Calculated properties

Compound & Space group & Functional & Energy of mixing from GaSbO4 and AlSbO4 in the Pnc2 structure [meV/atom] \\
\hline
Al3GaSb4O16 & C2 & SevenNet-l3i5 (machine-learned potential) & 0.479 \\